First-principles data

When S substituting for Ir at the Σ3 (112)[1-10] symmetric tilt grain boundary in CsCl-type IrAl (one solute atom per 0.88 nm²) is calculated with RPBE (remark: not checked against measurements), the impurity segregation energy at the most favourable site with respect to a substitutional lattice site in bulk IrAl (negative = exothermic) is -1.20 eV. When aluminum on Ir sites in the IrAl(110) / Ta-terminated WC-type TaN(0001) coincidence interface (one antisite atom per 1.14 nm², matched at 9:16 surface cells, rotated by 5.9°, TaN strained by -0.4% and -4.2%) is calculated with DFT-PBEsol (remark: not checked against measurements; an idealized interface, with no sites tried inside the TaN), the impurity segregation energy at the most favourable site with respect to a substitutional lattice site in bulk IrAl (negative = exothermic) is -0.58 eV. When Cl substituting for Al at the metastable form of the coincidence interface of IrAl(110) with O-terminated α-quartz SiO2(0001) (substituting for Al 0.3 Å from the interface plane, towards the SiO2, one solute atom per 1.27 nm², matched at 10:6 surface cells, rotated by 0°, SiO2 strained by 1.4% and -0.6%) is calculated with DFT (r2SCAN) (remark: not checked against measurements; an idealized interface, with no sites tried inside the SiO2; the partner has distorted; the clean interface may be only metastable; the host has moments that may be an artifact; the solute relaxes over 1 Å off that site), the segregation energy from substitutional solution in the IrAl bulk (negative when the solute is bound) is -3.31 eV.